Simulation summary

RuF dissociation step (RuF(a) → Ru(a) + F(a)) on Ru(0001) with an existing carbon adlayer of 3.9 atoms/nm², slab area 1.02 × 10⁻¹⁴ cm² per cell; RPBE//rev-vdW-DF2 (remark: this method puts whole depositions too far uphill; the search may have missed a lower arrangement of the layer); reaction energy (each species adsorbed separately): 1.18 eV